formula, space group, system, functional, remark, result
NbNiAl, F-43m, -, r2SCAN meta-GGA, -, crystal density 6.25 g/cm3; cohesive energy 5.30 eV/atom
Nb6AuBi, Cmcm, -, r2SCAN meta-GGA, -, crystal density 9.94 g/cm3; cohesive energy 5.55 eV/atom; total DOS at the Fermi energy 0.758 per eV per atom
Hg2Mo3I7Br, P-1, -, r2SCAN+rVV10, -, crystal density 6.33 g/cm3; energy above the convex hull of competing phases 10 meV per atom; cohesive energy 2.82 eV/atom
SrCa2Pb4S7, P1, -, r2SCAN+rVV10, -, average volume per atom 25.5 Å^3/atom
K2S11, C2, -, r2SCAN+rVV10, -, G 5 GPa; Young's modulus E 12 GPa
Zn2Ti3O8, R-3m, -, HSE06 hybrid DFT, -, average volume per atom 10.8 Å^3/atom
Ta2WC2, Immm, -, r2SCAN meta-GGA, -, bulk modulus K 298 GPa
CaBi2O6, P-31m, -, r2SCAN meta-GGA, -, energy separation to the next conduction band at the CBM 2.33 eV; minimum energy spacing between the highest and second-highest valence bands near the band edge 0.10 eV; effective hole mass mh* along the direction of smallest mass 2.32 mₑ; maximum eigenvalue of the hole effective-mass tensor 11.95 mₑ; magnitude of the exchange splitting of the valence band edge 0.00 eV; separation ΔE between the top valence band and the next lower band at the hole band edge 0.49 eV
BaCa7Mn15BeP16, P3m1, -, r2SCAN meta-GGA, -, G 46 GPa; Young's modulus E 111 GPa
BaSr4Te5, C2/m, -, HSE06 hybrid DFT, -, average volume per atom 38.7 Å^3/atom
Y3AlN, Pm-3m, -, r2SCAN meta-GGA, -, specific surface energy of the easiest face in its most favourable termination 1.02 J m⁻²; work function of the most stable termination of the lowest-energy surface 3.03 eV
BaFe2Al9, P6/mmm, -, r2SCAN meta-GGA, -, formation energy per atom -0.27 eV/atom
RhPdAuIn2, Cmmm, (110) surface, r2SCAN+rVV10, -, surface energy σ 1.48 J m⁻²
CaTa2O4, Pbcm, -, HSE06 hybrid DFT, -, calculated energy gap 2.13 eV
La3SmFe2Ga2O12, R32, -, r2SCAN meta-GGA, 4f moments left out, largest local moment 3.83 Bohr magnetons; saturation magnetic polarisation Js 0.00 T; magnetic energy difference ΔE = E_other − EFM (lowest-energy other order) -177 meV per magnetic atom
Y2Ac3Al3O12, Ia-3d, -, r2SCAN meta-GGA, -, formation energy per atom -3.61 eV/atom